Simulation summary

1. freestanding (100)-oriented ZrO₂ thin film 3 cation layers thick, cut from the ferroelectric orthorhombic Pca2_1 phase, polar axis c, bare: r2SCAN+rVV10 (remark: this method missed its lab check; the film left that phase as it relaxed, and what it became depends on the search) percent change in the distance between cation planes 1 and 2 with respect to the bulk (counting inward from each surface and averaging the two) 0.9 %
2. freestanding (010)-oriented Hf₀.₅Zr₀.₅O₂ thin film 6 cation layers thick, cut from the ferroelectric orthorhombic Pca2_1 phase, polar axis c, Hf and Zr in alternate planes, with 1 × (O added as a peroxide) on each face per 27 Å² cell: r2SCAN+rVV10 (remark: not checked against measurements) cation interlayer relaxation Δd_1,2 vs. bulk (counted from the higher-E_vac surface) 8.9 %, cation interlayer relaxation Δd_2,3 vs. bulk (counted from the higher-E_vac surface) -0.5 %, cation interlayer relaxation Δd_3,4 vs. bulk (counted from the higher-E_vac surface) 0.3 %, cation interlayer relaxation Δd_4,5 vs. bulk (counted from the higher-E_vac surface) -0.4 %, cation interlayer relaxation Δd_5,6 vs. bulk (counted from the higher-E_vac surface) 8.9 %
3. free-standing (201) slab of antipolar orthorhombic (Pbca) HfO₂ with 12 cation layers, indexed on a 10.0 × 5.2 × 5.0 Å cell, bare: r2SCAN+rVV10 (remark: this method missed its lab check) percent change in the distance between cation planes 1 and 2 with respect to the bulk (counting inward from each surface and averaging the two) -5.6 %, percent change in the distance between cation planes 2 and 3 with respect to the bulk (counting inward from each surface and averaging the two) -0.3 %, percent change in the distance between cation planes 3 and 4 with respect to the bulk (counting inward from each surface and averaging the two) 0.8 %, percent change in the distance between cation planes 4 and 5 with respect to the bulk (counting inward from each surface and averaging the two) -0.6 %, percent change in the distance between cation planes 5 and 6 with respect to the bulk (counting inward from each surface and averaging the two) -0.1 %, percent change in the distance between cation planes 6 and 7 with respect to the bulk (counting inward from each surface and averaging the two) 0.1 %